DFT results

the aqueous cleavage of the Si-O bond of Si(OSiH3)F2-OSiH3 (a cluster model of SiO2) by acetic acid, 3 further explicit waters, etchant at 1 mol/L, associative path by ωB97M-V/C-PCM//B3LYP-D4 (remark: this method missed its lab check; in ωB97M-V/SMD it lies below a neighboring minimum, so is no barrier from that side) -> ΔG‡(TS1) vs. separated reactants (Si–O formation, 25 °C) 47.7 kJ mol⁻¹